Calculated properties

Within DFT (r2SCAN), ordered PtCd0.5Zn0.5 (space group P4/mmm, no. 123) (crystal structure from r2SCAN) is found to have a specific Sharvin conductance, (001) plane of 0.735 ×10¹⁵ S/m², a specific Sharvin conductance, (100) plane of 0.642 ×10¹⁵ S/m², a specific Sharvin conductance, (110) plane of 0.582 ×10¹⁵ S/m², a specific Sharvin conductance, (101) plane of 0.628 ×10¹⁵ S/m² and a specific Sharvin conductance, (111) plane of 0.602 ×10¹⁵ S/m².